Simulation summary

| Formula | Symmetry | Case | Functional | Remark | Result |
|---|---|---|---|---|---|
| ordered In₀.₂₅Al₀.₇₅P | Amm2 | (100)-plane biaxial strain: -2% | MACE-MPA-0 (machine-learned potential) | - | energy relative to the unstrained cell 9.617 meV/atom; mean in-plane stress, positive in tension -3.484 GPa |
| In | I4/mmm | +1% uniaxial strain along [001] | GGA-PBEsol | doubtful: the k-mesh, or the interpolation on it, may be too coarse | energy relative to the unstrained cell 0.420 meV/atom; uniaxial stress, positive in tension 0.481 GPa |
| Ti₂CdI₄ | C2/m | (001)-plane biaxial strain: -0.8% | SOGGA | - | energy relative to the unstrained cell 0.813 meV/atom; mean in-plane stress, positive in tension -0.396 GPa |
| 21H-SiC | P3m1 | +3% biaxial strain in the (0001) plane, other dimensions held | GGA-PBEsol | - | energy relative to the unstrained cell 32.93 meV/atom; mean in-plane stress, positive in tension 15.93 GPa |
| LaCdPS | R3̄m | sheared by +1.8% between the [0001] and [11̄00] axes | SOGGA | - | energy relative to the unstrained cell 0.777 meV/atom; shear stress 0.583 GPa |
| ordered Ba₁.₅Sr₀.₅MgSi₂O₇ | Cm | uniaxial strain ∥ [010]: +3% | PET-OMAD-S (machine-learned potential) | - | energy relative to the unstrained cell 4.881 meV/atom; uniaxial stress, positive in tension 3.602 GPa |
| Mn₃Pt₄Ni | Cmmm | uniaxially strained by +3.6% along [100], zero transverse strain | GGA-PBEsol | doubtful | energy relative to the unstrained cell 15.13 meV/atom |
| LuVPO | Pmma | +2% biaxial strain in the (100) plane, other dimensions held | MACE-MPA-0+D3(BJ) (machine-learned potential) | - | energy relative to the unstrained cell 12.02 meV/atom; mean in-plane stress, positive in tension 5.486 GPa |
| Zr₈Co₂N | C2/m | uniaxially strained by +2.4% along [010], zero transverse strain | SevenNet-0 (machine-learned potential) | - | energy relative to the unstrained cell 4.858 meV/atom; uniaxial stress, positive in tension 3.312 GPa |
| Sb₄Se₃ | R3̄m | (0001)-plane biaxial strain: +3% | HSE06+D3(BJ) | - | energy relative to the unstrained cell 13.23 meV/atom; mean in-plane stress, positive in tension 2.679 GPa |
| TaW₇ | C2/m | uniaxial strain ∥ [100]: +1.6% | EAM (force field) | - | energy relative to the unstrained cell 4.600 meV/atom; uniaxial stress, positive in tension 5.649 GPa |
| ordered Li₄Sn₀.₅Ge₀.₅O₄ | Amm2 | sheared by +3% between the [010] and [001] axes | PET-MAD-S 1.6 (machine-learned potential) | - | energy relative to the unstrained cell 1.104 meV/atom; shear stress 1.227 GPa |
| ilmenite ZnSnO₃ | - | uniaxial strain ∥ [0001]: -0.5% | rigid-ion Morse (force field) | - | energy relative to the unstrained cell 0.176 meV/atom; uniaxial stress, positive in tension -1.009 GPa |
| Na₄CdAs₂ | R3̄m | (0001)-plane biaxial strain: -1.2% | SevenNet-0 (machine-learned potential) | - | energy relative to the unstrained cell 0.873 meV/atom; mean in-plane stress, positive in tension -0.405 GPa |
| L21 TiCu₂Al | - | (111)-plane biaxial strain: -1.2% | EAM (force field) | - | energy relative to the unstrained cell 2.258 meV/atom; mean in-plane stress, positive in tension -2.123 GPa |
| ordered MgSi₀.₂₅Ge₀.₇₅P₀.₅As₁.₅ | P1 | uniaxial strain ∥ [001]: -1.5% | PET-OMat-S (machine-learned potential) | - | energy relative to the unstrained cell 1.295 meV/atom; uniaxial stress, positive in tension -1.111 GPa |